DFT results

* surface reaction RuO(C$_6$H$_6$)_ads → RuO_ads + C$_6$H$_6$_ads over Ru(10-15): harmonic transition-state theory on RPBE//rev-vdW-DF2 (remark: a bond is so stretched that an adsorbate may be little more than its pieces) log10 k$_f$(200 °C) in s⁻¹ 9.5, log10 k$_f$(300 °C) in s⁻¹ 10.1, log10 k$_f$(400 °C) in s⁻¹ 10.6
* Mo(CO)4* → Mo(CO)3* + CO* on Mo(111): harmonic transition-state theory on optB88-vdW//rev-vdW-DF2 (remark: the same calculation in rev-vdW-DF2 missed its lab check on barriers) log10 k$_f$(200 °C) in s⁻¹ 12.4, log10 k$_f$(300 °C) in s⁻¹ 12.5, log10 k$_f$(400 °C) in s⁻¹ 12.6, log₁₀(k_−1/s⁻¹), reverse step, per site with θ = 1 for each reacting adsorbate, T = 300 °C 9.4